Calculated properties

Formula  Space group  Case  Functional  Remark  Result
Br substituting for P in free-standing puckered monolayer black phosphorus  -  -  HSE06  such values missed their lab check  transition level above valence band (0/-1) 1.76 eV; transition level below conduction band (0/-1) -0.16 eV; transition level relative to the vacuum level (0/-1) -3.70 eV
cubic Ni (nickel)  Fm-3m, no. 225  bound vacancy–oxygen pair, ferromagnetic, O next to 4 Ni, including the vacancy's formation, O taken from H2O with release of H2  RPBE  not checked against measurements  solution energy (without zero-point energy) 3.38 eV; solution energy (with zero-point energy) 3.14 eV
anatase TiO2:Al (2 Al replacing Ti, 1 O vacancy, 8-formula-unit cell)  -  lowest arrangement found, stress-free, space group P-1, the ideal anatase cell's axes a ≤ b, single domain at 0 K and fixed strain  PBEsol  the same calculation in r2SCAN+rVV10 missed its lab check; the anatase cell is partly reconstructed; a lower form of the anatase cell exists  mean static permittivity 19.5; static permittivity along a 16.1; static permittivity along b 23.2; static permittivity along c 19.1
perovskite SrTiO3 with 1 La for Sr and 1 Al for Ti in 4 formula units  -  lowest arrangement found, (001) film at +3% biaxial strain, space group P1, pseudocubic axes a ≤ b, single domain at 0 K and fixed strain  PBEsol  the same calculation in r2SCAN+rVV10 missed its lab check; for one orientation of the dopants; the cell is polar, so this may be a frozen ferroelectric's response; omits the quantum motion that keeps real SrTiO3 non-polar  permittivity between fields of ±1 MV/cm (normal to the film) 48.3; polarization induced by 1 MV/cm (normal to the film, in the stiffer sense) 4.06 μC/cm²; energy density stored at 1 MV/cm (normal to the film, in the stiffer sense) 2.01 J/cm³
amorphous InGaZnO4 (cooled at 270 K/ps)  -  In atom (bonded to 4 O; to 5 O without the defect; 2.45 Å from the defect) at an O vacancy (charge +2; the missing O was bonded to 2 In and 1 Ga; nearest metals Ga at 2.1 Å, In at 2.4 Å, In at 2.8 Å, Ga at 3.5 Å and In at 3.8 Å)  r2SCAN  such values missed their lab check, which had only other elements; a learned potential made the glass; includes a lasting rearrangement of the glass; the sign means little, as η is near 1  quadrupole coupling C_Q of ¹¹⁵In 436 MHz; field-gradient asymmetry η 0.93
MoO(OH)* fragmentation step giving MoO* + OH* on an Mo(110) slab  -  -  rev-vdW-DF2  this method missed its lab check  activation barrier from the adsorbed reactant 0.50 eV
amorphous mixed oxide of indium, gallium and zinc in the atomic proportions 5:1:6  -  Ga atom (bonded to 4 O; 2.67 Å from the defect) at an O vacancy (charge +2; the missing O was bonded to 1 In, 1 Ga and 1 Zn; nearest metals Zn at 2.4 Å, Ga at 2.7 Å, In at 2.8 Å, Zn at 3.2 Å and Zn at 3.3 Å)  r2SCAN  such values missed their lab check; a learned potential made the glass  quadrupole coupling C_Q of ⁷¹Ga 32.2 MHz; field-gradient asymmetry η 0.41
Nd-substituted GaN in the zinc blende structure, with a Nd cation site fraction of 16.7%  -  stress-free, one quasi-random Ga40Nd8N48 cell  r2SCAN+rVV10  -  effective coordination number of Ga 4.0; mean bond length of Ga 1.963 Å; effective coordination number of Nd 4.0; mean bond length of Nd 2.295 Å; effective coordination number of N 3.6; mean bond length of N 1.980 Å
Cl_O defect in a-In-Ga-O (In/Ga = 1/1)  -  at an O site originally bonded to Ga at 1.85 Å, Ga at 1.88 Å, Ga at 2.04 Å  HISS  a learned potential made the glass; not checked against measurements; one site in one model  reaction energy of filling the O vacancy (negative if favourable) (from ½Cl2, charge 0 when empty and +1 when filled, Fermi level at the conduction band minimum) -1.80 eV; reaction energy of filling the O vacancy (negative if favourable) (from ½Cl2, charge +2 when empty and +1 when filled, Fermi level at the conduction band minimum) -2.28 eV
oxygen vacancy near the Al2O3/Al0.25Ga0.75N(0001) interface  -  1.7 Å into the amorphous Al2O3 from interface 2, the N face, (000-1), of Al0.25Ga0.75N against Al2O3, at a site bonded to 3 Al, Fermi level at the VBM of Al0.25Ga0.75N, against O2 molecules  r2SCAN  one site in one model; not checked against measurements  formation energy (charge +1) 4.95 eV
amorphous In-Ga-Zn oxide (In:Ga:Zn = 3:1:1)  -  O atom (bonded to 2 In, 1 Ga and 1 Zn at 1.91 to 2.24 Å) (the lower in coupling of 2 such), defect-free, quenched sample 1  LAK on r2SCAN geometries  such values missed their lab check; a learned potential made the glass; the sign means little, as η is near 1  quadrupole coupling C_Q of ¹⁷O -1.84 MHz
HfO2:Ba (9.38 cat%) in the monoclinic P21/c phase with compensating V_O on 4.69% of sites  -  stress-free, one quasi-random Hf29Ba3O61 cell  r2SCAN  not checked against measurements  shortest edge of the pseudocubic cell 5.138 Å; middle edge of the pseudocubic cell 5.233 Å; longest edge of the pseudocubic cell 5.356 Å